Simulation summary

| formula | space group | theory | result |
|---|---|---|---|
| Heusler Co2FeSn | Fm-3m | PET-OMat-S (machine-learned potential) | minimum optical phonon frequency ω_min at the Γ point (imaginary modes negative) 173.4 1/cm |
| Cd2HgSTe2 | P3m1, No. 156 | HISS | computed min. direct gap 0.719 eV |